Computed values

Formula & Space group & Theory & Result \\
\hline
In4Mg3Sr & P4/mmm, tetragonal & DFT-r2SCAN & perceptual lightness L* 89; a* coordinate in CIELAB color space 4; yellowness (b*) 1; C*_ab 4 \\
GaGeAsSe & P3m1, trigonal & r2SCAN+rVV10 & electric field gradient V_zz at Se -11.9 ×10²¹ V/m²; (V_xx − V_yy)/V_zz at the Se site 0.00 \\
CeLa3Rb4O8 & R-3m, rhombohedral & r2SCAN+U & magnetic moment on the cerium atom 0.93 μ_B \\
ZnPd4Ba2As3 & P-4m2, tetragonal & DFT-r2SCAN & atomic volume 20.9 Å3/atom \\